Calculated properties

a Si dangling bond (backed by two O and one Si) near the interface of SiO2 on Si(111), 1.4 Å into the amorphous SiO2 from interface 1, total charge 0, reaction: Si• + H2O → Si-OH + H | LC-ωPBE + transition-state theory with a kT/h prefactor (remark: one path at one site in one model; the bonds that change differ from those named; the released atom ends up bonded, not free; an end point may not be fully relaxed; the path dips below its end; only one step of a longer route, starting from an intermediate; not checked against measurements) | decadic logarithm of the ZPVE-corrected rate constant of the reverse reaction in s⁻¹ at 125 °C 4.4 | decadic logarithm of the ZPVE-corrected rate constant of the reverse reaction in s⁻¹ at 400 °C 8.1
O vacancy near the interface of SiO$_2$ on Si$_{0.75}$Ge$_{0.25}$(001) strained to Si, 0.9 Å into the Si0.75Ge0.25 from interface 1, total charge 0, reaction: Si-Si + H2O → Si-OH + H-Si | r²SCAN + transition-state theory with a kT/h prefactor (remark: one path at one site in one model; the bonds that change differ from those named; not checked against measurements) | decadic logarithm of the ZPVE-corrected rate constant of the reverse reaction in s⁻¹ at 125 °C -6.8 | decadic logarithm of the ZPVE-corrected rate constant of the reverse reaction in s⁻¹ at 400 °C 1.5
unsaturated bond on a Si atom bonded to three C atoms, close to the interface of SiO$_2$ on 4H-SiC(11-20), 0.8 Å into the 4H-SiC from interface 1, total charge 0, reaction: Si-H + H′2 → Si-H′ + HH′ | r²SCAN + transition-state theory with a kT/h prefactor (remark: one path at one site in one model; an end point may not be fully relaxed; the path dips below its end; the products have a lower arrangement; the same calculation in HSE06 missed its lab check) | decadic logarithm of the ZPVE-corrected rate constant of the reverse reaction in s⁻¹ at 125 °C -19.0 | decadic logarithm of the ZPVE-corrected rate constant of the reverse reaction in s⁻¹ at 400 °C -5.7